First-principles data

At the r2SCAN+rVV10 level, AuNpI6 in C2/m shows an occupation n_5d per Au atom of 9.6, a centroid of the occupied Au 5d PDOS (E_F = 0) of -3.97 eV, an occupation n_6d per Np atom of 2.3, an occupation n_5f per Np atom of 4.0, a centroid of the occupied Np 5f PDOS (E_F = 0) of -1.46 eV and an occupation n_5p per I atom of 5.1.

At the r²SCAN level, titanium arsenide (TiAs) in P63/mmc shows a product of resistivity and electron mean free path along the least favourable axis of 30.1 ×10⁻¹⁶ Ω m².